PBEsol at r²SCAN's lattice predicts that S on C's site next to interstitial H in C (space group Fd-3m) (charge -1, Cs symmetry) has a H-S bond distance at the defect site of 1.299 Å.